Compound; Symmetry; Case; Functional; Remark; Result
(110)-oriented NiCoRu surface; I4mm, tetragonal; thickness t = 10.8 Å; LDA; doubtful: it includes the strain energy of another functional's geometry; surface energy per unit area 3.40 J/m²
Hf6CO2; P-31m, trigonal; -; r2SCAN; -; "elastic constant C33 315.7 GPa; elastic constant C44 74.31 GPa; Poisson's ratio (Voigt–Reuss–Hill average) 0.296; speed of sound (longitudinal, polycrystalline) 4.706 km/s; isotropic aggregate V_S 2.531 km/s; Debye temperature from elastic constants 337.0 K"
NbAgRb2S4; -; slab cut parallel to the (010) plane, approx. thickness 14 Å, Se instead of the outermost S; HSE06; -; calculated E_gap 2.36 eV
PdRu6Nb5; Immm, orthorhombic; -; PBEsol; -; Debye temperature from elastic constants 367.2 K
Na6Rb3SbAs2O12; I222, orthorhombic; -; MACE-MPA-0 (machine-learned potential); -; "G_Hill 18.93 GPa; Young's modulus (Voigt–Reuss–Hill average) 48.77 GPa; highest Gamma-point phonon wavenumber of the calculated cell 766.0 cm^-1; enthalpy of mixing ΔH_mix from the I-42m end members RbNa2SbO4 and RbNa2AsO4 2.481 meV/atom; Poisson's ratio (Voigt–Reuss–Hill average) 0.288; speed of sound (longitudinal, polycrystalline) 4.277 km/s"
IrNdSi3; I4mm, tetragonal; neutral neodymium-site vacancy, 25-atom supercell, elemental reference states; PBEsol; -; formation enthalpy 4.66 eV
fluorite-type Sn2Pt; -; substitutional aluminum on the tin site, substitution level 1/16; PBEsol; -; average DOS within approximately ±0.4 eV of the Fermi level 0.341 states/eV per atom
Fe7Ni2; P-3m1; (0001) surface, 21.9 Å film; r²SCAN-L; doubtful: it includes the strain energy of another functional's geometry; surface energy per unit area 2.64 J/m²
Hf3Zn3N; Fd-3m; La substituting for Hf, 1 in 12; HSE06; -; average DOS within approximately ±0.4 eV of the Fermi level 0.476 states/eV per atom
modified spinel dimagnesium silicate; -; substitutional molybdenum on the magnesium site (site 2 of 3), substitution level 1/16; HSE06; -; "cell length a 5.761 Å; lattice constant b 11.41 Å; lattice constant c 8.278 Å; average bond length at the dopant site (6 nearest neighbors) 2.177 Å; relative change in mean atomic volume 1.128 %"
(110)-oriented RuSr2H6 surface; Fm-3m, cubic; thickness t = 10.6 Å; PBEsol; -; ionization energy 3.93 eV
(100)-oriented AlAg surface; P4/nmm, tetragonal; thickness t = 8.6 Å; TASK; -; work function 3.69 eV
Ca4Nb4Sn3Ge; Amm2; -; HSE06; doubtful: it includes the strain energy of another functional's geometry; formation enthalpy -0.35 eV atom⁻¹
InNbO4 (indium orthoniobate); P2/c, monoclinic; substitutional ruthenium on the indium site, substitution level 1/4; r²SCAN+rVV10; -; "total spin magnetic moment of the cell 1 μB; largest single-site spin moment (m_max) 0.709 μB"
Ru2Pt2NiAl5; P4/mmm; (110) surface, 6.4 Å film; optPBE-vdW; doubtful; average DOS within approximately ±0.2 eV of the Fermi level 0.449 states/eV per atom
TlRuF6; R-3, rhombohedral; substitutional titanium on the ruthenium site, substitution level 1/4; HSE06; -; "calculated largest energy gap near the Fermi level 1.461 eV; calculated highest occupied to lowest unoccupied eigenvalue gap 0.000 eV; total spin magnetic moment of the cell 8 μB; largest single-site spin moment (m_max) 1.882 μB"
(101)-oriented AlAu surface; P4/nmm, tetragonal; thickness t = 8.8 Å; rMS-RPBEl; doubtful: it includes the strain energy of another functional's geometry; surface energy per unit area 1.16 J/m²
Be2Mg4TeSe2S3; Cm; -; PBEsol; -; electron effective mass m* 0.25 mₑ
Ga4PAs2Sb; Pm, monoclinic; neutral gallium-site vacancy (next to 3 As and 1 Sb), 32-atom supercell, elemental reference states; PBEsol; doubtful; formation enthalpy 2.05 eV
Ga2AuMg2; C2/m, monoclinic; substitutional copper on the gold site, substitution level 1/6; HSEsol; -; average DOS within approximately ±0.4 eV of the Fermi level 0.262 states/eV per atom
(100)-oriented Ba4SbBiO surface; I4mm, tetragonal; thickness t = 13.0 Å; r2SCAN; -; "mean nearest-neighbour distance 2.981 Å; vertical distance between the film's topmost and bottommost nuclei 11.06 Å; minimum interatomic distance 2.573 Å"
(100)-oriented Co2Ge3O8 surface; C2/m, monoclinic; thickness t = 14.3 Å; r²SCAN+rVV10; -; largest single-site spin moment (m_max) 2.603 μB
(101)-oriented Fe3B2 surface; P4/mbm, tetragonal; thickness t = 6.3 Å; r2SCAN; -; calculated E_gap 0.00 eV
Cu2ZnAsS4; I-42m; P substituting for S, 1 in 16; PBEsol; -; substitution energy E_sub 0.69 eV